Computed values

[r²SCAN] Rb2PdSSe (space group Imm2), (100) surface, 7.4 Å film: IP = 2.84 eV